At the r2SCAN+rVV10 level, a w-Al0.67Sc0.33N(0001) capacitor (Al(111) electrodes, shorted, V = 0) (12 cation planes thick, ordered alloy with zigzag chains of the rarer cation, fcc Al strained to fit the film, abrupt single-domain model) (remark: the same calculation in HSE06 missed its lab check; an electrode reconstructed) shows an electron barrier Φe at the interface with negative bound polarization charge of 0.91 eV, a conduction-band offset from the electrode Fermi level (P toward the interface) of 1.12 eV, an EF − EV at the interface that the polarisation points away from of 2.41 eV and an EF − EV at the interface that the polarisation points towards of 2.20 eV.

According to HSE06 band edges on the r2SCAN+rVV10 line-up, (001)-oriented polar orthorhombic Hf0.5Zr0.5O2 (space group Pca2_1) between short-circuited (110)-oriented tungsten electrodes (8 cation planes thick, ordered alloy, bcc W strained to fit the film, abrupt single-domain model, polarization counted from cubic fluorite, with Nb in place of all the outermost cations and 1/2 O added for each outermost cation at its top interface, polarized toward the top interface) (remark: this method missed its lab check) has an electron barrier Φe at the interface with negative bound polarization charge of 1.98 eV, a conduction-band offset from the electrode Fermi level (P toward the interface) of 1.95 eV, an EF − EV at the interface that the polarisation points away from of 3.78 eV and an EF − EV at the interface that the polarisation points towards of 3.82 eV.